Formula; Case; Method; Remark; Result
(101) face of alpha-cristobalite SiO2 with 2.4 O-bound trimethylsilyl groups and 2.4 OH groups per square nanometre; "C atom (in C4F6; bonded to 2 F and C) of reacted hexafluorobutadiene (turned into C5H3F6 (with CH3 from the slab, on Si)), coverage 0.61 × 10¹⁴ cm⁻²"; PBEsol ΔSCF on r2SCAN+rVV10 geometries; "not checked against measurements; one of several forms of this termination; other products may be lower"; C 1s core-electron binding energy shift (ΔCEBE) relative to C bound to 2 F and C in an isolated C4F6 molecule -1.67 eV
wurtzite AlN; pair made of carbon incorporated on the nitrogen sublattice and a nitrogen monovacancy, charge 0, atom: C with 4 Al at 1.86 to 1.94 Å, part of the defect; r2SCAN ΔSCF; such values missed their lab check; "C 1s core-level shift with respect to C_N in the -1 charge state 0.79 eV; initial-state component of the C 1s XPS chemical shift, referenced to carbon substituting for nitrogen in the -1 charge state 0.92 eV; core-hole screening contribution to the C 1s binding-energy shift with respect to substitutional C_N with charge -1 -0.13 eV"
hydroxylated anatase TiO2 (001) facet with 4.7 singly coordinated OH groups per nm²; "C atom (in C5H16NSi, which has no bond to the surface; bonded to 3 H and Si; C-Si 1.86 Å) of reacted SiMe3(NMe2) (turned into C5H16NSi (with H from the slab, with no bond to the surface)), coverage 0.78 × 10¹⁴ cm⁻²"; r2SCAN ΔSCF on r2SCAN+rVV10 geometries; "not checked against measurements; the real surface's full reconstruction is left out; other products may be lower"; "C 1s BE shift referenced to C attached to 3 H and one Si in TMSDMA vapor 1.42 eV; initial-state contribution to the C 1s core-level shift relative to C bonded to 3 H and Si in gas-phase SiMe3(NMe2) 2.18 eV; C 1s final-state shift relative to C bonded to 3 H and Si in gas-phase DMATMS -0.76 eV"
4H-SiC(0001), with one OH on each top Si atom; "C atom (in C8H26N4Zr; bonded to 3 H and N; one of 8 alike) of reacted Zr(NMe2)4 (turned into C8H26N4Zr (with H2 from the slab, on O)), coverage 1.02 per nm²"; r2SCAN ΔSCF on r2SCAN+rVV10 geometries; "not checked against measurements; an idealized termination; other products may be lower"; "binding-energy shift of the C 1s photoelectron peak relative to the C site bonded to 3 H and N in the gas-phase TDMAZ precursor -0.61 eV; initial-state contribution to the C 1s core-level shift relative to C bonded to 3 H and N in gas-phase Zr(NMe2)4 0.41 eV; final-state (screening) part of the C 1s shift (relative to C bonded to 3 H and N in gaseous Zr(NMe2)4) -1.02 eV"